Simulation summary

α-cristobalite SiO2(101) with 4.9 single silanols per nm², band of the O-H stretch of weakly hydrogen-bonded OH bonded to Si (the lower in wavenumber of 2 such; one mode per cell) at the reacting site after the step O-Ru(C5H5)* + HCOOH → O-Ru(O2CH)* + CpH (earlier: RuCp2 binds at O-H and loses Cp as CpH), 1.6 nm² cell by rev-vdW-DF2 (remark: such values missed their lab check in r2SCAN+rVV10; the product may have lower forms) → wave number (harmonic) 3540 cm-1